Computed values

Task: estimate the LDA result for Cd₃Hg₃S₂Se₄ (P3m1).
Answer: heat of formation -0.4 eV atom⁻¹

Q: What does rev-vdW-DF2 give for Ni₆GaAs (nickel gallium arsenide) (P4/mmm)?
A: The heat of formation is -0.3 eV atom⁻¹.